Computed values

[revPBE] Hf2Ta3N5 in R-3m (remark: doubtful: it includes the strain energy of another functional's geometry): E_f = -1.04 eV per atom
[HSE06@PBE] GeSi7C8 in P3m1: computed band gap = 2.79 eV
[r2SCAN] Cs2YAgF6 in Fm-3m, under biaxial strain of +1.5% in the (110) plane: static dielectric constant = 10.9
[PBE] CsKPb2I6 in P4/mmm: mean atomic volume = 52.8 A^3/atom
[rigid-ion Morse (force field)] Mg3ZnO4 in C2/m, +6.75% shear deformation between [100] and [010]: E(ε) − E(0) = 13.35 meV/atom, σ_shear = 6.792 GPa
[PBEsol] Na2HCl in R-3m, under biaxial strain of +3% in the (0001) plane: computed minimum direct band gap = 3.819 eV
[SevenNet-0 (machine-learned potential)] Na2Li2OI2 in I4/mmm (remark: without LO-TO splitting): highest optical phonon frequency at Γ = 552 cm^-1
[PBEsol] TaMoIr3Co3 in Amm2, under biaxial strain of -0.75% in the (010) plane: N(E) within ~0.2 eV of EF = 0.714 states/eV per atom, E(ε) − E(0) = 3.012 meV/atom, mean in-plane stress (negative in compression) = -4.757 GPa